Computed values

compound & system & method & result \\
\hline
second transition state for cleavage of the Ge–Si bond in the SiGe cluster model GeH(OH)₂-SiH₃ by NH₂O⁻ in water & 3 further explicit waters, etchant at 1 mol/L, associative path; at this point: Ge-Si breaks & ωB97M-V/SMD//B3LYP-D4 & Wiberg bond order (WBO) of the germanium–silicon bond to the leaving group 0.22; IAO-derived charge of the germanium center 1.40 e; IAO charge on the leaving Si -0.25 e \\
the third transition state in the aqueous oxidation of the Ge-Si bond of Ge(SiH3)(OH)F-SiH3 (a cluster model of SiGe) by HO2⁻ & 3 further explicit waters, etchant at 1 mol/L, multistep oxidation; at this point: Ge-O forms, O-O breaks and H transfer & ωB97M-V/SMD//B3LYP-D4 & Wiberg bond order (WBO) of the germanium–silicon bond to the leaving group 0.30; IAO-derived charge of the germanium center 0.64 e; IAO charge on the leaving Si 0.87 e; Wiberg bond order (WBO) of the forming germanium–oxygen bond 0.20 \\
intermediate formed when ClO⁻ oxidizes the Ge-Si bond of the SiGe model cluster Ge(OH)₃-SiH₃ in water & 3 further explicit waters, etchant at 1 mol/L, multistep oxidation; at this point: with the bond whole & ωB97M-V/SMD//B3LYP-D4 & Wiberg bond order (WBO) of the germanium–silicon bond to the leaving group 0.76; IAO-derived charge of the germanium center 1.24 e; IAO charge on the leaving Si 0.58 e \\
transition state in the aqueous cleavage of the Ge-Si bond of Ge(OH)3-SiH3 (a cluster model of SiGe) by water (helped by H3PO4) & 3 further explicit waters, etchant at 1 mol/L, direct path with no adduct; at this point: Ge-O forms, Ge-Si breaks and 3 H transfers & ωB97M-V/SMD//B3LYP-D4 & Wiberg bond order (WBO) of the germanium–silicon bond to the leaving group 0.10; IAO-derived charge of the germanium center 1.76 e; IAO charge on the leaving Si -0.26 e; Wiberg bond order (WBO) of the forming germanium–oxygen bond 0.74 \\